Simulation summary

Formula; Symmetry; Functional; PBEsol high-frequency dielectric constant
monoclinic LaH(CN2); P21/m; PBEsol, on the structure from r²SCAN+rVV10; 5.23